DFT results

A-La<sub>2</sub>O<sub>3</sub>, Zr replacing La, charge -1, atom: O with 5 La at 2.48 to 2.81 Å, 3.4 Å from the defect / PBEsol ΔSCF on r²SCAN geometries (remark: such values missed their lab check) / O 1s binding energy shift with respect to the corresponding site in the pristine bulk: -0.28 eV / ΔE<sub>B</sub>(O 1s) relative to the perfect-crystal O site average: -0.54 eV
CH<sub>2</sub> on the DMBD-covered Ru(0001) surface (1.3 DMBD nm⁻²), 1.59 nm² cell, dmbd: 2,3-dimethylbutadiene / RPBE//rev-vdW-DF2 (remark: the same calculation in rev-vdW-DF2 missed its lab check on clean surfaces) / ΔE<sub>f</sub> [CH<sub>4</sub>(g)/H<sub>2</sub>(g) reference]: 0.96 eV
zinc-blende GaP (F-43m), Pt replacing Ga, charge +1, spin 1, about Cs symmetry, nucleus: Ga with 4 P at 2.35 to 2.38 Å, 3.86 Å from the atom with the most spin, mean of 2 alike / PBEsol on HSE06 geometries (remark: the ground state is unsure) / Voronoi spin population of the atom: 0.028 electrons
HF-mediated aqueous Si-O bond scission in Si(CH<sub>2</sub>CH<sub>2</sub>CF<sub>3</sub>)(CH<sub>3</sub>)<sub>2</sub>-OSiH<sub>3</sub>, modelling a silylated oxide or a low-k film, 3 additional explicit water molecules, 1 M etchant, associative mechanism / ωB97M-V/C-PCM//B3LYP-D4 (remark: this method missed its lab check) / reactant-complex free energy at 25 °C, referenced to the free reactants: 35.5 kJ/mol / Gibbs energy of the addition intermediate at 25 °C measured from the isolated reactants: 121.3 kJ/mol / Gibbs free energy of the product complex relative to the separated reactants at 25 °C: 29.5 kJ/mol
WC (P-6m2), Hf diffusion by exchange with a vacancy, occupying the W lattice site, associated with a missing W atom / RPBE on r²SCAN geometries (remark: not checked against measurements; activation energies built on it missed their lab check) / migration barrier within the (001) plane: 3.79 eV / upper-bound activation energy for migration in three dimensions: 3.86 eV / E<sub>saddle</sub>,max (solute hops) − E<sub>min</sub> (solute–vacancy pair): 2.13 eV
C interstitial near the interface of SiO<sub>2</sub> on both c-plane faces of 4H-SiC (model no. 3), 3.6 Å into the 4H-SiC from interface 2, the C face, (000-1), of 4H-SiC against SiO2, bonded to 1 C + 3 Si at charge +2, bonded to 1 C + 3 Si at charge -2 / HISS (remark: one site in one model; the same calculation in HSE06 missed its lab check) / U_eff = E(q+1) + E(q−1) − 2E(q) at q = +1: 0.85 eV
vapor-phase GeH<sub>2</sub> insertion into a bond of SiHCl<sub>3</sub> producing GeH<sub>3</sub>SiCl<sub>3</sub> / ωB97X-D3(BJ) / length of the reacting Si–H bond in the first reactant: 1.47 Å / first-reactant Mayer bond order for the Si–H bond that undergoes reaction: 0.94 / first reactant's Hirshfeld charge on silicon: 0.35 e
wurtzite GaN (P63mc), Be on Ga's site next to interstitial F, charge -1, spin 1/2, about Cs symmetry, nucleus: Ga with 4 N at 1.92 to 1.96 Å, 1.92 Å from the atom with the most spin, mean of 2 alike / r²SCAN on HSE06 geometries (remark: the isotropic part lacks core polarization; in a test radical the isotropic part was over 25% off the all-electron value) / gallium-69 contact hyperfine constant: -49.8 MHz / axial hyperfine coupling constant b of ⁶⁹Ga (with A∥ = a + 2b): 1.03 MHz
ZrSiO<sub>4</sub> (I4<sub>1</sub>/amd), La–N defect pair (La<sub>Zr</sub>–N<sub>O</sub>), most stable configuration of each charge state / r2SCAN (remark: the pair may not be bound; the supercell may bias an open shell's anisotropy; not checked against measurements) / lowest principal value of the defect elastic dipole, q = -1, Fermi energy at the valence-band maximum (expansion positive): 25.4 eV / middle eigenvalue of the elastic dipole tensor, charge state -1, E<sub>F</sub> at the valence band maximum (positive for lattice expansion): 27.3 eV / highest principal component of the elastic dipole tensor, P<sub>max</sub> (charge state -1, Fermi level at the valence band maximum, positive for expansion of the host): 30.0 eV
amorphous oxide of Ga and Zn in the atomic ratio 1:5, Zn atom (bonded to 4 O; 3.61 Å from the defect) (the lower in coupling of 2 such) at an O vacancy holding one H (charge -1; as H on metal; the missing O was bonded to 4 Zn; nearest metals Zn at 1.9 Å, Zn at 2.0 Å, Zn at 2.1 Å, Zn at 2.2 Å and Zn at 3.4 Å) / HSE06 on r²SCAN geometries (remark: such values missed their lab check; a learned potential made the glass; it may ionize in a larger cell; metals trap two of the electrons, and in HSE06 such forms are almost never as stable as charge +1) / ⁶⁷Zn quadrupole coupling C_Q (eQV_zz/h): 18.3 MHz
bare anatase TiO2(101), band of the Mo-O stretch of O bonded to Mo (one mode per cell) at the reacting site before the step MoO2Cl* → MoO2* + Cl* (earlier: MoO2Cl2 dissociates at its bond to Cl), 1.2 nm² cell / PBEsol (remark: not checked against measurements; rough, from few k-points) / in-plane IR intensity per cell (x + y): 61 km/mol
N-decorated O vacancy near the interface of amorphous SiO<sub>2</sub> on amorphous InGaZnO<sub>4</sub>, within non-crystalline InGaZnO<sub>4</sub>, 6.4 Å from interface no. 1 / HISS (remark: one site in one model; a nearby site is lower; a lower state of another sort isn't counted; a lower structure may be missing; the defect moves or rebonds away from this site; includes a wider rearrangement of the stack; an unsure charge correction; not checked against measurements) / binding energy of N relative to a free N atom (positive if bound), Fermi level at the VBM of amorphous InGaZnO<sub>4</sub>: 11.19 eV
C<sub>2</sub>H<sub>2</sub>* dissociation to 2 CH* on CoAl(110) (mixed Al/Co termination) with an AlCl coverage of 4.4 nm⁻², A = 0.91 nm² / optB88-vdW//rev-vdW-DF2 (remark: the same calculation in rev-vdW-DF2 missed its lab check on clean surfaces' barriers; the barrier may be too high, as the path starts above the reactants' lowest state) / barrier height from the adsorbed reactant to the transition state: 1.74 eV / activation barrier for the back reaction starting from separately adsorbed products: 1.29 eV / transition-state energy relative to that on the clean surface, both referenced to the gas phase: 0.14 eV
amorphous multicomponent oxide with In, Ga and Zn cations in a mole ratio of 1:4:1, In atom (neighbours O at 2.00, 2.05, 2.12, 2.13 and 2.56 Å; nearest metal Ga at 3.17 Å; 4.63 Å from the defect) at an O vacancy (charge +1; the missing O was bonded to 3 Ga; nearest metals Ga at 1.8 Å, Ga at 2.1 Å, Ga at 3.0 Å, Zn at 3.1 Å and Ga at 3.5 Å) / HSE06 on r²SCAN geometries (remark: a learned potential made the glass; this form is never the stable one in HSE06) / s contribution to the local spin moment in the PAW sphere: 0.007 electrons / p-projected spin density integrated over the atomic PAW sphere: 0.002 electrons / on-site d spin population (PAW sphere): 0.000 electrons
amorphous HfO2 with 6.7 OH per nm², then modified (OH replaced by Cl: 5.0 per nm²), recoil ejection of HfCl from the surface, kick along the outward normal to the group HfCl as a whole, which has 3 Hf-O and 2 Hf-Cl bonds to the surface and whose Hf lies 2.36 Å below the highest atom, 1.19 nm² cell at 0 K, one trajectory after a recoil of 13.25 eV / r²SCAN molecular dynamics (remark: may be off, as the trajectory didn't conserve energy well; a learned potential made the glass) / HfClO(OH) exit angle relative to the normal as it clears the surface: 14 deg / lateral center-of-mass kinetic energy of HfClO(OH) upon detachment from the surface: 0.05 eV / kinetic energy of HfClO(OH) in its center-of-mass frame as it clears the surface: 0.13 eV / total kinetic energy of the slab atoms at the moment the HfClO(OH) comes clear: 2.81 eV / largest slab-atom displacement at the moment the ejected HfClO(OH) comes clear: 1.07 Å
Si–N bond cleavage in the silicon nitride cluster model SiF<sub>3</sub>-N(SiH<sub>3</sub>)<sub>2</sub> by HF with acetic acid in aqueous solution, reactants plus 3 explicit H2O, preformed etchant complex conc. 1 M, associative mechanism, alt. to lowest path found / r²SCAN-D4/SMD//B3LYP-D4 (remark: this method missed its lab check; ωB97M-V's Si-N barriers are far below those from measured etch rates) / overall free-energy barrier ΔG‡ (25 °C, largest climb from the reactants or any earlier minimum): 26.4 kJ/mol